Computed values

At the LDA level, MnPtCoAl (space group F-43m) shows a volume per atom of 13 A^3/atom. According to HSE06+D3(BJ), C4H10Se (space group P21) has an electron effective mass of 1.05 mₑ. At the HSE06 level, KBaP (space group F-43m) (+1.2% biaxial strain in the (110) plane) shows a theoretical energy gap of 1.7 eV. According to r²SCAN+rVV10, GeH2Br2 (space group C2/m) has an electron effective mass of 0.41 mₑ. According to mBEEF, BeO (space group P42/mnm) (+3% biaxial strain in the (100) plane, other dimensions held) has an E_onset (α = 10 μm⁻¹) of 8.556 eV, an optical reflectivity at a wavelength of 589 nm of 6.061 %, a refractive index n (λ = 589 nm) of 1.653, an imaginary refractive index (589 nm) of 0.000, a refractive index n (λ = 193 nm) of 1.786 and an imaginary refractive index (193 nm) of 0.000. When unstrained BeO (phase not stated) is measured, the refractive index is 1.73 (single crystal, median index). At the HSE06 level, MgSc2N (space group P63/mmc) (-3% biaxial strain in the (0001) plane) shows a theoretical energy gap of 0.0 eV. At the LAK level, CsRbV2N4 (space group F-43m) (-2.4% biaxial strain in the (001) plane) shows a theoretical direct gap E_g,dir of 0.918 eV. At the MS2 level, LuGaB2O6 (space group R-3) shows a direction-averaged hole mass m_h (harmonic mean) of 1.857 mₑ. At the PBEsol level, NaBrF6 (space group R-3m) (remark: without LO-TO splitting) shows a highest-frequency Γ mode without LO–TO splitting of 569 cm⁻¹. At the MGGAC level, Sc2CoIn (space group P4/mmm) shows a theoretical energy gap of 0.0 eV. At the MACE-MPA-0 (machine-learned potential) level, Ni4Ag5Cu (space group P4/mmm) shows an E_form of 0.3 eV per atom. At the SG4 level, Ge4SiC (space group P3m1) shows an electronic DOS in a window of about ±0.2 eV centered on the Fermi energy of 0.177 states/eV per atom.